First-principles data

PBEsol ΔSCF on r2SCAN+rVV10 geometries gives a Cl atom (bonded to Hf) of intact adsorbed HfCl4 on bare (1-102) surface of α-Al2O3 (coverage 0.82 per nm²) (remark: its lab check passed, but had no case like this) a core-level Cl 2p3/2 binding energy (from the vacuum level of the adsorbate-free surface, calibrated to one measured line) of 203.52 eV.
r2SCAN ΔSCF on r2SCAN+rVV10 geometries gives a Cl atom (bonded to 2 Hf of the surface) of reacted SiH3Cl (split into SiH3 (on O) and Cl (on Hf)) on bare (-111) surface of monoclinic HfO2 (coverage 0.76 per nm²) (remark: its lab check passed, but had no case like this; other products may be lower) a core-level Cl 2p3/2 binding energy (from the vacuum level of the adsorbate-free surface, calibrated to one measured line) of 203.41 eV.
PBEsol ΔSCF on r2SCAN+rVV10 geometries predicts that a Cl atom (bonded to Ge; 4.0 Å above the adsorbate-free surface's top heavy atom) of intact adsorbed GeCl4 on Ir(111)-(2×2) with 0.25 ML of O in fcc sites (coverage 0.98 per nm²) (remark: its lab check passed, but had no case like this; at best metastable, as a reacted form is lower) has a core-level Cl 2p3/2 binding energy (from the Fermi level, calibrated to one measured line) of 198.06 eV.
r2SCAN ΔSCF on r2SCAN+rVV10 geometries gives a Cl atom (bonded to Al, and to Zr of the surface; accepting an H bond from O) of intact adsorbed AlCl3 on hydroxylated monoclinic ZrO2(-111) surface (4.5 bridging OH/nm²) (coverage 0.75 per nm²) (remark: its lab check passed, but had no case like this; a bond of the surface opens) a core-level Cl 2p3/2 binding energy (from the vacuum level of the adsorbate-free surface, calibrated to one measured line) of 203.87 eV.
RPBE ΔSCF on r2SCAN+rVV10 geometries gives a Cl atom (bonded to W, and to Rh of the surface; one of 2 alike) of intact adsorbed WCl5 on bare Rh(111) (coverage 1.01 per nm²) (remark: its lab check passed, but had no case like this; includes a rearrangement of the slab; may be in another magnetic state; at best metastable, as a reacted form is lower) a core-level Cl 2p3/2 binding energy (from the Fermi level, calibrated to one measured line) of 198.59 eV.
r2SCAN ΔSCF on r2SCAN+rVV10 geometries gives a Cl atom (bonded to Si, and to Al of the surface; one of 2 alike) of intact adsorbed SiH2Cl2 on AlN(0001) with 0.75 F per top-layer Al atom (coverage 1.00 per nm²) (remark: its lab check passed, but had no case like this; the slab has an unscreened polarization field; the slab's own field lowers the top's lines by roughly 0.55 eV against the substrate's; at best metastable, as a reacted form is lower; a bond of the surface opens) a core-level Cl 2p3/2 binding energy (from the vacuum level of the adsorbate-free surface, calibrated to one measured line) of 206.83 eV.
HSE06 ΔSCF on r2SCAN+rVV10 geometries predicts that a Cl atom (in BClH3N2; bonded to B; accepting an H bond from N) of the adsorbed product of the step N-BCl2* + N2H4 → N-BCl(NHNH2)* + HCl (earlier: BCl3 binds at N-H and loses Cl as HCl) on β-Si3N4(0001) with 6.0 NH2 and 6.0 NH per nm² (coverage 0.67 per nm²) (remark: its lab check passed, but had no case like this; the product may have lower forms) has a core-level Cl 2p3/2 binding energy (from the vacuum level of the adsorbate-free surface, calibrated to one measured line) of 203.88 eV.
r2SCAN ΔSCF on r2SCAN+rVV10 geometries gives a Cl atom (bonded to 2 Zn of the surface) of the adsorbed product of the step SiCl3* → SiCl2* + Cl* (earlier: Si2Cl6 dissociates at its bond to SiCl3; SiCl3 = trichlorosilyl) on bare (10-10) facet of hexagonal wurtzite ZnO (coverage 0.75 per nm²) (remark: its lab check passed, but had no case like this; the product may have lower forms) a core-level Cl 2p3/2 binding energy (from the vacuum level of the adsorbate-free surface, calibrated to one measured line) of 203.41 eV.
r2SCAN ΔSCF on r2SCAN+rVV10 geometries predicts that a Cl atom (in Cl3Zr; bonded to Zr; one of 3 alike) of reacted ZrCl4 (split into Cl3Zr (on Si) and Cl (on Si)) on bare Si(111), with adatoms and rest atoms (2×2) (coverage 0.65 per nm²) (remark: its lab check passed, but had no case like this; the real surface's full reconstruction is left out; other products may be lower) has a core-level Cl 2p3/2 binding energy (from the vacuum level of the adsorbate-free surface, calibrated to one measured line) of 203.45 eV.
RPBE ΔSCF on r2SCAN+rVV10 geometries gives a Cl atom (in Cl2Ti; bonded to Ti; one of 2 alike) of the adsorbed product of the step TiCl3* → TiCl2* + Cl* (earlier: TiCl4 dissociates at its bond to Cl) on bare Pt(111) slab (coverage 0.94 per nm²) (remark: its lab check passed, but had no case like this; the program warned about the relaxation's electronic state; the product may have lower forms) a core-level Cl 2p3/2 binding energy (from the Fermi level, calibrated to one measured line) of 197.95 eV.